## hexagonal GaYO$_3$ (P6$_3$cm), Se substituting for Ga, 1 out of 6
DFT-HSE06 results
remark: doubtful: differences from other cells or methods may come from unequal k-meshes, smearings or other settings
largest on-site spin moment: 0.235 μ_B

## V$_3$MoS$_8$ (P1)
HSE06+D3(BJ) results
largest on-site spin moment: 1.144 μ_B

## Cs2RbMnO4 (Imm2), (100) surface, 15.7 Å film
r2SCAN+rVV10 results
largest on-site spin moment: 1.540 μ_B

## MnMg$_2$O$_3$ (C2/m)
r2SCAN+rVV10 results
largest on-site spin moment: 4.355 μ_B

## MnK$_2$Se$_2$ (Ibam)
DFT (LDA) results
remark: not the ground state
largest on-site spin moment: 4.319 μ_B

## Mn$_2$KRbCl$_6$ (Cmmm)
DFT-HSE06 results
largest on-site spin moment: 4.500 μ_B

## NiCN$_2$ (Cmcm)
vdW-DF2 results
largest on-site spin moment: 1.174 μ_B

## LiTl2TiCl6, (10-10) film, about 12 Å thick (on the ordered crystal's own axes)
DFT-HSE06 results
largest on-site spin moment: 0.845 μ_B